DFT results

Q: What does r²SCAN give for Mn3Fe3Co2Ni4 in P4mm?
A: The strain at the best simple match to MgAl2O4(001) that keeps its symmetry is 0.90 %.